First-principles data

## Pd5TlAs (space group P4/mmm), (112) surface
r2SCAN+rVV10 results
surface formation energy: 1.46 J/m²

## PX-phase lead(II) titanate, Ti-site Al
r2SCAN results
Huang-Rhys factor of the defect: 26.8
RT luminescence bandwidth: 0.61 eV

## MgNiCu (space group Imma, no. 74)
r2SCAN results
theoretical density: 6.06 g/cm^3
formation energy ΔE_cp relative to the most competing phases: 14 meV per atom
cohesive energy E_c: 3.55 eV/atom
DOS(E_F): 0.53 per eV per atom

## PrMnSi (space group P4/nmm, no. 129)
r2SCAN results
average volume per atom: 21.4 Å3/atom